Computed values

crystal  symmetry  system  functional  remark  result
Au3In4Sn2  P-3m1  neutral Au-on-Sn antisite, 36-atom cell, from the pure elements  hybrid DFT (HSE06)  doubtful: it includes the strain energy of another functional's geometry  E$_{form}$ -0.01 eV
AlTi$_{2}$C MAX phase  -  vanadium atom occupying an Al lattice site, 1-in-8 replacement  optB86b-vdW  doubtful: it includes the strain energy of another functional's geometry  ΔE$_{sub}$ 2.06 eV
cubic MoBaO$_{3}$  -  La$_\text{Ba}$ defect, 1-in-8 replacement  r2SCAN+SOC  doubtful  ΔE$_{sub}$ -0.23 eV
PbGe$_{2}$Br$_{6}$  No. 12  sheet, 3 monolayers  HISS  doubtful  directionally averaged hole effective mass (harmonic mean) 1.273 mₑ